Simulation summary

At the r2SCAN ΔSCF on r2SCAN+rVV10 geometries level, a surface Ti atom (bonded to 5 N, and to O of the adsorbate; level with the adsorbate-free surface's top heavy atom; one of 3 alike) beside reacted MeSO3H (split into CH3O2S (on Ti) and OH (on Ti)) on pristine TiN (100) facet (areal coverage of 0.86 per square nanometer) (remark: its lab check passed, but had no case like this; other products may be lower) shows a binding energy offset of the titanium 2p3/2 photoemission peak from the substrate's own peak of 0.43 eV, an initial-state component of the Ti 2p3/2 binding energy shift with respect to the substrate line of 0.54 eV and a screening component of the substrate-referenced titanium 2p3/2 binding-energy shift of -0.11 eV.

At the ωB97M-V/SMD//B3LYP-D4 level, the fourth intermediate in the aqueous cleavage of the Si-N bond of Si(NH2)2F-NHSiH3 (a cluster model of silicon nitride) by acid hydrolysis with H3O⁺ (2 further explicit waters, etchant at 1 mol/L, associative path; at this point: adduct) shows a Si-N Wiberg bond order (bond to the leaving group) of 0.44, a charge of the central Si in Knizia's intrinsic atomic orbital scheme of 1.82 e and an IAO partial charge of the leaving nitrogen atom of -0.93 e.